Simulation summary

According to HSE06 hybrid DFT, Cd3SnSe4 in I-42m (on the lattice of Cd3ZnSe4) (remark: without LO-TO splitting) has a highest phonon wavenumber at q = 0 (without LO–TO splitting) of 221 cm-1.

According to PET-OMAD-S (machine-learned potential), KAlSi in P63/mmc (remark: without LO-TO splitting) has a highest phonon wavenumber at q = 0 (without LO–TO splitting) of 428 cm-1.

According to r2SCAN meta-GGA, AuGa in P6̄m2 (remark: without LO-TO splitting) has a highest phonon wavenumber at q = 0 (without LO–TO splitting) of 152 cm-1.

According to r2SCAN meta-GGA, B₅PAs₂Sb₂ in Imm2 (remark: without LO-TO splitting) has a highest phonon wavenumber at q = 0 (without LO–TO splitting) of 714 cm-1.

According to r2SCAN meta-GGA, MgPt₂Ni in Cmmm ([010], [100] shear strain component = +6.75%) (remark: without LO-TO splitting) has a highest phonon wavenumber at q = 0 (without LO–TO splitting) of 355 cm-1.

According to HSE06+D3(BJ), AuNO₂F₆ in P2/m (remark: without LO-TO splitting) has a highest phonon wavenumber at q = 0 (without LO–TO splitting) of 2516 cm-1.

According to PET-OMAD-S (machine-learned potential), eta-AuSn4 in Ccce (-0.8% uniaxial strain along [100]) (remark: without LO-TO splitting) has a highest phonon wavenumber at q = 0 (without LO–TO splitting) of 140 cm-1.

According to r2SCAN meta-GGA, Ta2Cu in I4/mmm (on the lattice of Ta2Pt) (remark: without LO-TO splitting) has a highest phonon wavenumber at q = 0 (without LO–TO splitting) of 180 cm-1.